Simulation summary

ZrSnGeSiO₈ (space group Pm, monoclinic)
functional: PBEsol
harmonic average of the effective mass of holes over crystal directions: 1.534 m_e
modulus of rigidity (Hill average): 115.3 GPa
polycrystalline Young's modulus (Hill): 295.9 GPa
frequency of the highest optical mode at Γ in the computed cell: 839.5 cm-1
ν_VRH: 0.283
longitudinal sound velocity vl (polycrystalline): 8.126 km/s

RbKZrCl6 (space group I-4)
functional: HSE06
remark: doubtful
harmonic average of the effective mass of holes over crystal directions: 2.572 m_e

Sn2Si5 (space group C2/m)
functional: r2SCAN+rVV10
remark: doubtful: the gap is so narrow that the bands may be inverted
harmonic average of the effective mass of holes over crystal directions: 0.176 m_e

GaAl3BAs5 (space group Imm2)
functional: PBEsol
harmonic average of the effective mass of holes over crystal directions: 0.206 m_e
modulus of rigidity (Hill average): 45.43 GPa
polycrystalline Young's modulus (Hill): 114.5 GPa
ν_VRH: 0.260
estimated Vickers hardness (empirical correlation): 6.860 GPa

Te₂As₂Se (space group R3̄m, rhombohedral)
functional: mTASK
remark: doubtful
harmonic average of the effective mass of holes over crystal directions: 0.248 m_e

Ge₂TeSSe₂ (space group P2₁, monoclinic)
functional: rev-vdW-DF2
harmonic average of the effective mass of holes over crystal directions: 0.727 m_e

Sn₃Pt₂S₁₀ (space group C2/m, monoclinic)
functional: LDA
remark: doubtful
harmonic average of the effective mass of holes over crystal directions: 1.266 m_e

zinc metastannate (space group R3̄c, rhombohedral)
functional: r2SCAN
harmonic average of the effective mass of holes over crystal directions: 2.155 m_e
median optical excitation energy: 9.162 eV

CsRbPdS2 (space group Imm2)
functional: PBEsol
harmonic average of the effective mass of holes over crystal directions: 1.118 m_e
modulus of rigidity (Hill average): 15.93 GPa
polycrystalline Young's modulus (Hill): 41.49 GPa
ν_VRH: 0.302
longitudinal sound velocity vl (polycrystalline): 3.419 km/s

Al₂Si₂O₇ (space group C2/m, monoclinic)
functional: PBEsol
harmonic average of the effective mass of holes over crystal directions: 1.969 m_e
modulus of rigidity (Hill average): 79.65 GPa
polycrystalline Young's modulus (Hill): 210.9 GPa
ν_VRH: 0.324
longitudinal sound velocity vl (polycrystalline): 9.448 km/s

BaSb₂O₄ (space group C2/m, monoclinic)
functional: rev-vdW-DF2
harmonic average of the effective mass of holes over crystal directions: 2.152 m_e

LaY₂AlO₆ (space group R3, rhombohedral)
functional: PBEsol
harmonic average of the effective mass of holes over crystal directions: 1.467 m_e
modulus of rigidity (Hill average): 68.17 GPa
polycrystalline Young's modulus (Hill): 177.6 GPa
single-crystal elastic constant C11: 291.2 GPa
single-crystal elastic constant C12: 117.5 GPa
single-crystal elastic constant C13: 79.93 GPa